Crystal  Space group  Case  Theory  Remark  Result
monoclinic Ge₃SiS₈  C2  -  r²SCAN, of the electrons alone, at long wavelengths  -  refraction index 2.186; Δn 0.176
rhombohedral Sn₃Te₄  R-3m  -  DFT-r2SCAN  -  rms group velocity of electrons at the Fermi energy 5.35 10⁵ m/s; plasma frequency along the a axis 3.28 eV; ω_p,b 3.28 eV; c-axis plasma energy ħω_p 4.01 eV
rhombohedral K₃Bi₂InS₆  R-3m  -  r²SCAN+rVV10  -  enthalpy of formation -1.00 eV per atom
Ag2Al2Te3S  C2  -  r²SCAN+rVV10  -  lattice contribution to the thermal conductivity along a at 300 K (Boltzmann transport, r2SCAN functional) 0.98 W m-1 K-1; lattice thermal cond. κ_latt ∥ b (T = 300 K, r2SCAN, Boltzmann eq.) 1.01 W m-1 K-1; lattice thermal conductivity along the c axis at 300 K (BTE, r2SCAN) 0.98 W m-1 K-1; r2SCAN BTE mean free path Λ_50 at 50% thermal conductivity accumulation at 300 K 20.9 nm; isotope-pure κ_ph at T = 300 K, averaged over directions (BTE, r2SCAN) 0.95 W m-1 K-1; 4ph scattering rate Γ_4ph normalised by the total rate for heat-carrying modes at 300 K (BTE with r2SCAN force constants) 25.2 %
hexagonal ScHfB₄(10-12) slab  P6/mmm  -  DFT-r2SCAN  -  γ_surf 2.82 J/m^2
TlHg3Cd3SnAs3Se12  R3  (11-20) surface  r²SCAN+rVV10  may be polar  γ_surf 0.48 J/m^2
tetragonal Sr₈Ni₇H₂₄  I4/mmm  -  DFT-r2SCAN  the magnetic order is undecided  magnetization M 0.02 Bohr magnetons per atom
Tb3ZrS6  Pnnm  -  DFT-r2SCAN  -  ω_p,min over all directions 0.91 eV; largest principal value of the plasma frequency tensor 3.02 eV; rms group velocity of electrons at the Fermi energy 3.26 10⁵ m/s; resistivity–MFP product 58.1 10⁻¹⁶ Ω m²; ρ_0λ along the optimal transport axis 25.4 10⁻¹⁶ Ω m²; worst-axis ρλ product 175.6 10⁻¹⁶ Ω m²
tetragonal Rb₃Bi₂As₅  P4₁  -  DFT-HSE06  -  theoretical minimum vertical gap between the valence and conduction bands 1.67 eV
ZrNbN2  P63/mmc  (10-12) surface  DFT-r2SCAN  -  γ_surf 1.56 J/m^2
monoclinic Cu₅Al₉TiS₂₀  Cm  -  DFT-r2SCAN  the magnetic order is undecided  magnetization M 0.00 Bohr magnetons per atom
rhombohedral NaGeN(01-12) slab  R3m  -  r²SCAN+rVV10  may be polar  γ_surf 1.16 J/m^2
MgSi2C2  R-3m  (0001) surface  DFT-r2SCAN  -  γ_surf 1.63 J/m^2
monoclinic NdO(OH)  P2₁  -  r²SCAN+rVV10  4f moments left out  magnetization M 0.00 Bohr magnetons per atom
spinel MgCr₂O₄  -  temperature: 600  Boltzmann equation in PET-OMat, on a structure that the potential relaxed and DFT didn't  without scattering by spins  average κ_L at 600 K (MLIP, BTE) 21.46 W m-1 K-1; largest principal value of the lattice thermal conductivity tensor at 600 K (machine learning interatomic potential, phonon BTE) 21.46 W m-1 K-1; MLIP-BTE phonon thermal conductivity at 600 K, minimised over all directions 21.46 W m-1 K-1; max/min LTC anisotropy at 600 K (MLIP-BTE) 1.00; average lattice thermal conductivity without isotope scattering at 600 K from the Boltzmann transport equation with a machine-learned interatomic potential 21.66 W m-1 K-1; κ_lat (a axis, 600 K, MLIP-BTE) 21.46 W m-1 K-1
monoclinic Bi₂MnTiO₆  P2₁  -  r²SCAN+U  -  ρ 7.65 g/cc